DFT results

Compound & Functional & Rh-H distance in the transition state (breaking bond) [Å] & Magnitude of the transition state's imaginary frequency (rigid slab) [cm-1] & Net Bader charge on the adsorbate in the transition state [e] & Zero-point correction to the forward barrier [eV] \\
\hline
elementary step RhHCl2* + * → RhCl2* + H* on Rh(111) & rev-vdW-DF2 & 1.99 & 229 & -0.56 & -0.03 \\